Simulation summary

compound	symmetry	method	remark	net magnetization [Bohr magnetons per atom]
brookite titania	-	HSE06	-	0.00
Zn3Ni36MnO40	P-1	HSE06	the magnetic order is undecided	0.04
LiGe2N3	Cmc21	r2SCAN	-	0.00
La5SnSe4	I4/m	r²SCAN+rVV10	-	0.00